- Al1 Co4 Ga1 Nb2 (No. 123), P4/mmm configuration, 100% heteroatomic pairs: r2SCAN computed band gap E_g 0.00 eV